Computed values

Formula & Space group & Functional & Result \\
\hline
Ni$_6$Ca$_3$Sb$_4$As$_2$ & Immm & r2SCAN meta-GGA & unscreened plasma energy of the conduction electrons 3.94 eV; unscreened plasma energy (minimum over polarisation directions) 2.56 eV; lowest plasmon energy 15.38 eV; opaque-surface solar absorptance α$_{sol}$ 47 %; T$_{vis}$ of a 10 nm film 35 %; spectral extent of optical hyperbolicity 0.00 eV \\
La6Zn5Ge & Cmmm & r2SCAN meta-GGA & electron occupation of the 5d subshell per lanthanum atom 2.5; E$_F$-referenced center of mass of the occupied La 5d partial DOS -1.64 eV; electron occupation of the 4f subshell per lanthanum atom 0.2; E$_F$-referenced center of mass of the occupied La 4f partial DOS -0.97 eV; electron occupation of the 3d subshell per zinc atom 9.9; E$_F$-referenced center of mass of the occupied Zn 3d partial DOS -7.18 eV \\
Sr$_5$B$_4$TeO$_{14}$ & P4/mnc & r2SCAN meta-GGA & valence-band hole effective mass within the ab plane 8.5 m_e; effective hole mass along the crystallographic c axis 1.4 m_e \\
Zn$_3$Nb$_2$Ti$_4$C$_3$ & C2/c & r2SCAN meta-GGA & calculated band gap 0.00 eV \\
MgCa$_2$BaSi$_2$O$_8$ & P$\bar{3}$m1 & r2SCAN shifted to the HSE06 gap & real part of the refractive index at 589 nm with the electric field perpendicular to c 1.75; index of refraction for c-polarized light (589 nm) 1.80 \\
MnSe$_2$O$_5$ & C2/c & r2SCAN+U & electron occupation of the 3d subshell per manganese atom 5.1; barycentre of the filled part of the Mn 3d band referenced to the valence band edge E$_v$ -2.28 eV; electron occupation of the 4p subshell per selenium atom 2.1; barycentre of the filled part of the Se 4p band referenced to the valence band edge E$_v$ -5.86 eV; electron occupation of the 2p subshell per oxygen atom 4.8; barycentre of the filled part of the O 2p band referenced to the valence band edge E$_v$ -3.89 eV \\
Pt$_3$Ca$_4$Ge & Pmm2 & r2SCAN meta-GGA & unscreened plasma energy of the conduction electrons 3.26 eV; unscreened plasma energy (minimum over polarisation directions) 1.54 eV; lowest plasmon energy 11.22 eV; opaque-surface solar absorptance α$_{sol}$ 51 %; T$_{vis}$ of a 10 nm film 36 %; spectral extent of optical hyperbolicity 0.00 eV \\
Li$_3$HF$_2$ & P3m1 & r2SCAN meta-GGA & calculated band gap 5.28 eV \\